Mg6Se5S (C2/m, monoclinic), fluorine incorporated on the sulfur sublattice (F_S) by r2SCAN with HSE06 band edges -> (+1/0) charge transition level above the VBM 2.76 eV, (+1/0) charge transition level below the CBM 0.01 eV
monoclinic ZrO2, aluminum-chlorine pair (Al_Zr–Cl_O) by HSE06 hybrid DFT (remark: the host may rearrange around Al_Zr–Cl_O(+4)) -> (+4/0) charge transition level above the VBM 0.71 eV, (+4/0) charge transition level below the CBM 4.50 eV
pabstite (BaSnSi3O9), chromium incorporated on the tin sublattice (Cr_Sn) by r2SCAN with HSE06 band edges -> (+2/+1) charge transition level above the VBM 0.36 eV, (+2/+1) charge transition level below the CBM 5.44 eV, (+1/0) charge transition level above the VBM 1.22 eV, (+1/0) charge transition level below the CBM 4.58 eV, (0/−1) charge transition level above the VBM 2.62 eV, (0/−1) charge transition level below the CBM 3.18 eV
2H-SnS2 (P-3m1, trigonal), sulfur-on-tin antisite (S_Sn) by DD-RSH-CAM (remark: further charges may be stable) -> (+1/0) charge transition level above the VBM 0.54 eV, (+1/0) charge transition level below the CBM 2.26 eV